DFT results

According to GGA-PBEsol, the (22-43) TB in WC-type MoP (remark: not checked against measurements) has a grain boundary energy of 1.928 J/m².

At the RPBE level, the Σ43 (335)[1-10] symmetric tilt grain boundary in bcc Mo (remark: the same calculation in r2SCAN missed its lab check) shows a grain boundary energy of 1.460 J/m².

According to r²SCAN, the Σ89 (850)[001] symmetric tilt grain boundary in fcc Ir (remark: this method missed its lab check) has a grain boundary energy of 2.013 J/m² and an excess volume per area of 0.41 Å.

According to GGA-PBEsol, the Σ = 33 (554) symmetric tilt boundary about the [1-10] axis in fcc Cu (remark: the same calculation in r2SCAN missed its lab check; may depend on the cell's size) has a grain boundary energy of 0.583 J/m².

At the HSE level, the symmetric Σ17 (530) tilt boundary about [001] in rock-salt-structured MgO (remark: not checked against measurements; a lower structure may exist) shows a grain boundary energy of 1.766 J/m².

According to RPBE, the (21-34) twin boundary of WC (WC structure) (remark: not checked against measurements) has a grain boundary energy of 3.794 J/m².

At the r²SCAN level, the [1-100]-tilt symmetric grain boundary on (11-25) in hcp-Re (remark: this method missed its lab check) shows a grain boundary energy of 1.835 J/m² and an excess volume per area of 0.22 Å.

According to HSE, the Σ21 (111) twist grain boundary in diamond-cubic C (remark: not checked against measurements) has a grain boundary energy of 3.480 J/m².